DFT results

- TiNbAl2 [P4/mmm, #123], Hf on the Nb site, 1 in 8: rev-vdW-DF2 (remark: doubtful: it includes the strain energy of another functional's geometry) substitution energy 0.01 eV
- TaNi6Zn [P4/mmm, #123], W on the Ta site, 1 in 4: r2SCAN+rVV10 (remark: doubtful: it includes the strain energy of another functional's geometry) substitution energy 1.04 eV
- BiAt [C2/m, #12], Sb on the Bi site (3-fold site), 1 in 12: SG4 (remark: doubtful: it includes the strain energy of another functional's geometry) substitution energy 0.07 eV
- Y8GaTe4S3 [R-3m, #166], P on the Te site (site 1 of 2), 1 in 8: vdW-DF2 (remark: doubtful: it includes the strain energy of another functional's geometry) substitution energy -0.55 eV